GdLaPd<sub>4</sub> (F-43m) ((001)-plane biaxial strain: -2%) was studied in GGA-PBEsol, where its net moment equals 1.17 μB per atom.
AuNi3 (R-3m) was studied in GGA-PBEsol, where its net moment equals 0.45 μB per atom. When Ni0.75Au0.25 (alloy, Fm-3m) is measured, the saturation moment per atom is 0.32 μB (quenched solid solution, from saturation magnetisation extrapolated to 0 K).
A sheet of VSn2S6 was studied in revPBE, where its net moment equals 0.11 μB per atom.
Within GGA-PBE, MnZn<sub>4</sub>S<sub>5</sub> (P3m1) ([0001], [1-100] shear strain component = +4.5%) is found to have a net moment of 0.50 μB per atom.
Within GGA-PBEsol, Fe<sub>3</sub>PtNi<sub>8</sub> (Pmmm) ((001)-plane biaxial strain: +3%) is found to have a net moment of 1.15 μB per atom.
Within GGA-PBE, Ta<sub>6</sub>Mn<sub>4</sub>Au<sub>5</sub> (Pnnm) is found to have a net moment of 0.00 μB per atom.
Sr<sub>2</sub>RuTaO<sub>6</sub> (P4/mmm) was studied in r²SCAN, where its net moment equals 0.11 μB per atom.
PdMn (P4/mmm) was studied in revPBE, where its net moment equals 0.00 μB per atom.
VSn<sub>3</sub>S<sub>8</sub> (P2/m) (uniaxial strain ∥ [100]: +1.5%) was studied in PBE+D3(BJ), where its net moment equals 0.06 μB per atom.
Within GGA-PBEsol, ordered Ta<sub>0.5</sub>Nb<sub>0.5</sub>Co<sub>2</sub> (R-3m) ((0001)-plane biaxial strain: +1.5%) is found to have a net moment of 0.16 μB per atom.
Within r²SCAN, CoAgCu<sub>2</sub> (P6/mmm) is found to have a net moment of 0.50 μB per atom.
Within r2SCAN+rVV10, beta-H<sub>2</sub>CoO<sub>2</sub> is found to have a net moment of 0.60 μB per atom.
Within r²SCAN, lanthanum cobalt oxide (LaCoO<sub>3</sub>) (R-3c) is found to have a net moment of 0.39 μB per atom. In experiments on LaCoO3 (phase not stated), the saturation moment per atom is 0.12 μB (10 K, tensile-strained epitaxial film on LSAT(110), magnetization curve).
K<sub>2</sub>LiV<sub>3</sub>F<sub>12</sub> (R-3m) was studied in PBE+U, where its net moment equals 0.33 μB per atom.
Within GGA-PBE, Co<sub>4</sub>AgCu<sub>3</sub> (I4/mmm) (uniaxial strain ∥ [001]: +1.6%) is found to have a net moment of 0.89 μB per atom.
Within LDA+U, manganese dioxide (MnO<sub>2</sub>) (Pnnm) (remark: not the ground state) is found to have a net moment of 1.00 μB per atom.
Within LDA, wüstite (ferrous oxide) is found to have a net moment of 1.98 μB per atom.
Within LDA, MnFeCo<sub>2</sub> (P4mm) (uniaxial strain ∥ [100]: +1%) (remark: doubtful) is found to have a net moment of 0.66 μB per atom.
chromium mononitride (CrN) (I4/mmm) ((001)-plane biaxial strain: +2.4%) was studied in r²SCAN, where its net moment equals 0.00 μB per atom.
FePd<sub>6</sub>Au (P4/mmm) was studied in GGA-PBE, where its net moment equals 0.63 μB per atom.
ordered Ba<sub>0.5</sub>Sr<sub>0.5</sub>Fe<sub>2</sub>Se<sub>3</sub> (Amm2) (ferromagnetic order) was studied in HSE, where its net moment equals 1.33 μB per atom.
Within WC, MnFePt<sub>3</sub>Ni<sub>3</sub> (P-4m2) (same cell size and shape as MnFeCo<sub>3</sub>Ni<sub>3</sub>) is found to have a net moment of 0.94 μB per atom.
Within SCAN, olivine LMP (remark: not the ground state) is found to have a net moment of 0.71 μB per atom.
ordered VS<sub>0.5</sub>Se<sub>1.5</sub> (P3m1) ((0001)-plane biaxial strain: -1%) was studied in optB86b-vdW, where its net moment equals 0.27 μB per atom.
Mn<sub>5</sub>CuF<sub>12</sub> (Cmmm) was studied in r²SCAN, where its net moment equals 0.22 μB per atom.
Within GGA-PBEsol, LiRu3Si2 (P6/mmm) (on the lattice of YRu3Si2) is found to have a net moment of 0.26 μB per atom.
Within GGA-PBEsol, Mn2ZnAl (P4/mmm) (-0.8% uniaxial strain along [001]) is found to have a net moment of 1.25 μB per atom.
Mg<sub>14</sub>CuMnO<sub>16</sub> (P4/mmm) ((001)-plane biaxial strain: -0.8%) was studied in GGA-PBEsol (remark: doubtful), where its net moment equals 0.14 μB per atom.
Within r2SCAN+rVV10, Sr<sub>2</sub>MnRePb<sub>4</sub> (I-4m2) is found to have a net moment of 0.53 μB per atom.
Within WC, MnFe<sub>2</sub>PdNi<sub>8</sub> (P4mm) is found to have a net moment of 1.21 μB per atom.
LaVO3 (R-3c) was studied in GGA-PBEsol, where its net moment equals 0.40 μB per atom.
CrTiCN (Cm) (+2.4% (001) biaxial strain, out-of-plane dimension fixed) was studied in GGA-PBEsol, where its net moment equals 0.00 μB per atom.